According to r2SCAN+SOC, Ta incorporated on the W sublattice (Ta<sub>W</sub>) in W<sub>2</sub>Rh<sub>9</sub>Ga [P4/mmm] (substitution level 1/8) has an average DOS within approximately ±0.4 eV of the Fermi level of 0.658 states/eV per atom.
At the HSE level, neutral antisite Cu on the Ga sublattice (Cu<sub>Ga</sub>) in AuCu<sub>5</sub>Ga<sub>2</sub> [I4/mmm] (cell size N<sub>atoms</sub> = 32) shows an average DOS within approximately ±0.4 eV of the Fermi level of 0.235 states/eV per atom.